Q: What does r2SCAN+rVV10 give for a shorted capacitor of tetragonal (P4mm) PbTiO3 (001) on SrO-ended SrRuO3(001) and under Au(001) (17 cation planes thick, ending in TiO2, cubic perovskite SrRuO3 and fcc Au strained to fit the film, abrupt single-domain model, polarized away from the top interface, reached by spontaneous reversal from the opposite polarity, at the interface that the polarization points toward) (remark: not checked against measurements; the top electrode is strained by up to 5.7%; the film reconstructed here)?
A: The surface density of contacts between the film's Ti and the electrode's Sr is 26.6 per nm², the min. contact length (film Ti to electrode Sr) is 3.43 Å, the average Ti–Sr contact length (Ti in the film, Sr in the electrode) is 3.43 Å, the surface density of contacts between the film's Pb and the electrode's Sr is 6.6 per nm², the min. contact length (film Pb to electrode Sr) is 3.99 Å and the average Pb–Sr contact length (Pb in the film, Sr in the electrode) is 3.99 Å.